Calculated properties

* V₄AuC₂S [P-6m2]: PBEsol+DMFT long-time d-shell moment in the paramagnet (maximum over sites) 0.197 Bohr magnetons, max. d-shell μ_inst 1.806 Bohr magnetons
* CoPtCu [I4mm], (110) surface, 11.3 Å film: PBEsol+DMFT long-time d-shell moment in the paramagnet (maximum over sites) 1.697 Bohr magnetons, max. d-shell μ_inst 1.907 Bohr magnetons, quasiparticle mass enhancement 4.822
* Mn₅Ge [Cmmm], (100) face, 3.7 Å film: PBEsol+DMFT long-time d-shell moment in the paramagnet (maximum over sites) 3.192 Bohr magnetons, max. d-shell μ_inst 3.437 Bohr magnetons
* FeCo₃ [I4/mmm]: PBEsol+DMFT long-time d-shell moment in the paramagnet (maximum over sites) 1.706 Bohr magnetons, max. d-shell μ_inst 2.331 Bohr magnetons, quasiparticle mass enhancement 2.616
* MnNi₂S₆ [C2/m], nanosheet, 2 layers: PBEsol+DMFT long-time d-shell moment in the paramagnet (maximum over sites) 3.103 Bohr magnetons, max. d-shell μ_inst 3.349 Bohr magnetons
* V₄CrMn [P4/mmm]: PBEsol+DMFT long-time d-shell moment in the paramagnet (maximum over sites) 0.210 Bohr magnetons, max. d-shell μ_inst 1.929 Bohr magnetons, quasiparticle mass enhancement 1.253
* TiWO₃ [C2/m], (100) face, 10.4 Å film: PBEsol+DMFT long-time d-shell moment in the paramagnet (maximum over sites) 0.405 Bohr magnetons, max. d-shell μ_inst 1.418 Bohr magnetons, quasiparticle mass enhancement 1.328
* Ti₂Ta₂CoAl₇ [Imm2], neutral v_Ti center (site 1 of 2), 24-atom cell: PBEsol+DMFT long-time d-shell moment in the paramagnet (maximum over sites) 0.394 Bohr magnetons, max. d-shell μ_inst 1.631 Bohr magnetons
* MnCo₃B₂ [Fmm2]: PBEsol+DMFT long-time d-shell moment in the paramagnet (maximum over sites) 2.284 Bohr magnetons, max. d-shell μ_inst 2.818 Bohr magnetons
* CrRh₃ [P6₃/mmc]: PBEsol+DMFT long-time d-shell moment in the paramagnet (maximum over sites) 0.777 Bohr magnetons, max. d-shell μ_inst 2.291 Bohr magnetons
* RuInPb [Imma]: PBEsol+DMFT long-time d-shell moment in the paramagnet (maximum over sites) 0.144 Bohr magnetons, max. d-shell μ_inst 1.467 Bohr magnetons, quasiparticle mass enhancement 1.155
* CrIr₂Rh [I4/mmm]: PBEsol+DMFT long-time d-shell moment in the paramagnet (maximum over sites) 1.124 Bohr magnetons, max. d-shell μ_inst 2.328 Bohr magnetons
* BaNiO₃ (barium nickel trioxide) [P6₃mc]: PBEsol+DMFT long-time d-shell moment in the paramagnet (maximum over sites) 0.025 Bohr magnetons, max. d-shell μ_inst 1.183 Bohr magnetons
* Heusler MnFe₂Si, Li_Fe center, 1 in 16: PBEsol+DMFT long-time d-shell moment in the paramagnet (maximum over sites) 2.870 Bohr magnetons, max. d-shell μ_inst 3.170 Bohr magnetons
* Fe₄Al₃, (001)-cut slab, about 10 Å thick ({100} on the underlying cubic axes), with In for the outermost Al: PBEsol+DMFT long-time d-shell moment in the paramagnet (maximum over sites) 1.841 Bohr magnetons, max. d-shell μ_inst 2.332 Bohr magnetons
* Sc₂FeS₄ [I4₁/amd], Cd_Fe center, 1 in 4: PBEsol+DMFT long-time d-shell moment in the paramagnet (maximum over sites) 3.400 Bohr magnetons, max. d-shell μ_inst 3.469 Bohr magnetons
* Cr3Si-type triniobium aluminide: PBEsol+DMFT long-time d-shell moment in the paramagnet (maximum over sites) 0.177 Bohr magnetons, max. d-shell μ_inst 1.742 Bohr magnetons, quasiparticle mass enhancement 1.135
* CaV₂Ga₄ [I4/mmm], (101) face, 4.0 Å film: PBEsol+DMFT long-time d-shell moment in the paramagnet (maximum over sites) 0.350 Bohr magnetons, max. d-shell μ_inst 1.851 Bohr magnetons, quasiparticle mass enhancement 1.169
* MgLa₂Co₂ [P4/mbm]: PBEsol+DMFT long-time d-shell moment in the paramagnet (maximum over sites) 0.491 Bohr magnetons, max. d-shell μ_inst 1.487 Bohr magnetons
* Sr₃NbTi₂O₉ [Cmmm], neutral v_O center (site 4 of 4), 30-atom cell: PBEsol+DMFT long-time d-shell moment in the paramagnet (maximum over sites) 0.495 Bohr magnetons, max. d-shell μ_inst 1.555 Bohr magnetons
* Heusler TiCo2Al [Fm-3m], Mn substituting for Ti, 1 in 8: PBEsol+DMFT long-time d-shell moment in the paramagnet (maximum over sites) 3.237 Bohr magnetons, max. d-shell μ_inst 3.450 Bohr magnetons
* FeGe2 [I4/mcm], Hf substituting for Fe, 1 in 8: PBEsol+DMFT long-time d-shell moment in the paramagnet (maximum over sites) 1.259 Bohr magnetons, max. d-shell μ_inst 2.025 Bohr magnetons
* Ba₂CoB₂O₆ [C2/m], (100) face, 12.5 Å film: PBEsol+DMFT (remark: not the ground state) long-time d-shell moment in the paramagnet (maximum over sites) 2.907 Bohr magnetons, max. d-shell μ_inst 2.924 Bohr magnetons
* NaCuZr₂F₁₁ [P-1]: PBEsol+DMFT long-time d-shell moment in the paramagnet (maximum over sites) 0.974 Bohr magnetons, max. d-shell μ_inst 0.990 Bohr magnetons
* VB (vanadium monoboride) [I4₁/amd]: PBEsol+DMFT long-time d-shell moment in the paramagnet (maximum over sites) 0.098 Bohr magnetons, max. d-shell μ_inst 1.765 Bohr magnetons, quasiparticle mass enhancement 1.179
* Y₂FeIr₄P₃ [P-4m2], Cr_Fe center, 1 in 4: PBEsol+DMFT long-time d-shell moment in the paramagnet (maximum over sites) 2.138 Bohr magnetons, max. d-shell μ_inst 2.472 Bohr magnetons
* FeZn2 [I4/mmm], (110) surface, 3.6 Å film: PBEsol+DMFT long-time d-shell moment in the paramagnet (maximum over sites) 2.216 Bohr magnetons, max. d-shell μ_inst 2.509 Bohr magnetons
* LaMn₂BSi₂ [P4/mmm], Al_Si center, 1 in 8: PBEsol+DMFT long-time d-shell moment in the paramagnet (maximum over sites) 0.754 Bohr magnetons, max. d-shell μ_inst 2.002 Bohr magnetons
* stannite copper cadmium tin sulphide, Pd_Cu center, 1 in 8: PBEsol+DMFT long-time d-shell moment in the paramagnet (maximum over sites) 0.017 Bohr magnetons, max. d-shell μ_inst 0.446 Bohr magnetons
* Co₄Ni₃Cu₃ [P3m1]: PBEsol+DMFT long-time d-shell moment in the paramagnet (maximum over sites) 0.967 Bohr magnetons, max. d-shell μ_inst 1.643 Bohr magnetons
* Mg₆CrNiO₈ [P4/mmm], neutral v_Mg center (site 2 of 3), 32-atom cell: PBEsol+DMFT long-time d-shell moment in the paramagnet (maximum over sites) 2.964 Bohr magnetons, max. d-shell μ_inst 3.094 Bohr magnetons
* K₃CuC₄N₄ [R3c]: PBEsol+DMFT long-time d-shell moment in the paramagnet (maximum over sites) 0.006 Bohr magnetons, max. d-shell μ_inst 0.434 Bohr magnetons